[DFT-PBE] Ga4SbP3 [P-43m]: alloy formation enthalpy from the F-43m parent compounds GaSb and GaP = 55.42 meV per atom